First-principles data

crystal, case, method, remark, result
α-cristobalite SiO2(101) with 4.9 single silanols per nm², "reaction O-Co(C5H5)* + H2O2 → O-Co(OOH)* + CpH (co-reactant's ligand exchange; following O-H* + CoCp2 → O-Co(C5H5)* + CpH; the grafted Co is bonded to one O and one OH of the surface), 1.63 nm² cell", ωB97M-V//r2SCAN+rVV10, r2SCAN+rVV10 missed its lab check on barriers; a lower path may exist; a spin crossing wasn't calculated; the reference surface isn't in its lowest form; the reference surface relaxed to a lower form; the surface rearranged as it relaxed, "activation barrier (from the adsorbed state) 0.81 eV; transition-state energy (relative to the separated reactants) 0.24 eV; reverse barrier (from the adsorbed products) 0.57 eV; overall barrier (largest rise from any state to a later one, desorption included) 1.02 eV"
bare Pt(111), "reaction AlHMe2 → AlMe2* + H* (dissociative adsorption), 1.07 nm² cell", r2SCAN+rVV10, this method missed its lab check on barriers; a lower path may exist; no saddle was found, activation barrier (from the start of the path) 0.00 eV
otherwise H-covered Ge(001) with a (2×1) reconstruction, "reaction Br* + H* → HBr(g) (recombinative desorption) at facing atoms of two dimer rows (Ge-Br and Ge-H), 2.56 nm² cell", RPBE//r2SCAN+rVV10, r2SCAN+rVV10 missed its lab check on barriers; a spin crossing wasn't calculated, activation barrier 2.11 eV
bare α-Al2O3(0001), "reaction SiH2(NEt2)2 → SiH2(NEt2)* + NEt2* (dissociative adsorption), 1.37 nm² cell", RPBE//r2SCAN+rVV10, r2SCAN+rVV10 missed its lab check on barriers; the saddle may be that of another motion, activation barrier (from the adsorbed state) 1.31 eV; transition-state energy (relative to the separated reactants) 0.20 eV; reverse barrier 0.10 eV